{"compound": "Ga2ScAl3N4P2", "space_group": "Cm", "system": "+2% biaxial strain in the (001) plane", "method": "r²SCAN", "volume [Å³/atom]": 14.8}
{"compound": "alpha-krypton(II) fluoride", "system": "under 1 GPa", "method": "vdW-DF2", "volume [Å³/atom]": 18.2}